At the r²SCAN level, the (112) tetragonal ThNi₂Si₂ surface (#129) (spin polarisation off) shows a surface energy of 1.7 J/m2.

According to r²SCAN, the (221) orthorhombic manganese dioxide surface (#60) has a surface energy of 1.4 J/m2.

According to r²SCAN, the (012) orthorhombic Nb₃CN surface (#70) has a surface energy of 2.3 J/m2.

According to r²SCAN+rVV10, the (101) orthorhombic Rb₂BrCl₅ surface (#26) has a surface energy of 0.2 J/m2.

At the r²SCAN+rVV10 level, the (100) triclinic Ga₃OCl₅ surface (#2) shows a surface energy of 0.1 J/m2.

According to r²SCAN, the (110) surface of LiMgGa (P4/nmm) has a surface energy of 0.4 J/m2.

According to r²SCAN+rVV10, the (201) orthorhombic Cs₂PbTe₄ surface (#62) has a surface energy of 0.3 J/m2.

According to r²SCAN+rVV10, the (100) tetragonal KNaLi₂Mg₂Si₂S₈ surface (#81) has a surface energy of 0.6 J/m2.

At the r²SCAN level, the (211) cubic iridium oxide surface (#205) shows a surface energy of 2.1 J/m2.

At the r²SCAN level, the (114) chalcopyrite BeSnAs₂ surface (remark: may be polar) shows a surface energy of 0.9 J/m2.

According to r²SCAN+rVV10, the (510) orthorhombic NbW₅B₃ surface (#46) has a surface energy of 3.8 J/m2.

According to r²SCAN, the (105) tetragonal BaRh₂Sb₂ surface (#139) has a surface energy of 0.6 J/m2.

According to r²SCAN, the (100) monoclinic BaZn₃GeN₄ surface (#8) (remark: may be polar) has a surface energy of 0.9 J/m2.

At the r²SCAN level, the (103) CuAl2-type Ta₂Ni surface (spin polarisation off) shows a surface energy of 3.0 J/m2.

According to r²SCAN+rVV10, the (101̄) monoclinic bismuth oxide surface (#15) has a surface energy of 0.3 J/m2.

According to r²SCAN, the (011) surface of NiPtO3 (P21/c) (remark: may be polar) has a surface energy of 1.6 J/m2.

At the r²SCAN level, the (100) orthorhombic lithium disilicate surface (#39) shows a surface energy of 0.4 J/m2.

At the r²SCAN level, the (101) surface of Ag3In8Ga (P422) shows a surface energy of 0.5 J/m2.

At the r²SCAN level, the (001) surface of Pt5HgZn4 (P4/mmm) shows a surface energy of 1.1 J/m2.

According to r²SCAN+rVV10, the (213̄1) trigonal InGe₂O₆ surface (#162) has a surface energy of 1.3 J/m2.

According to r²SCAN, the (100) tetragonal Hf₃TiO₈ surface (#121) has a surface energy of 1.6 J/m2.

At the r²SCAN level, the (100) monoclinic CaV₄O₁₁ surface (#12) shows a surface energy of 0.3 J/m2.

At the r²SCAN level, the (111) monoclinic MgAs₄ surface (#14) shows a surface energy of 0.6 J/m2.

At the r²SCAN level, the (210) tetragonal lead dioxide surface (#87) shows a surface energy of 0.6 J/m2.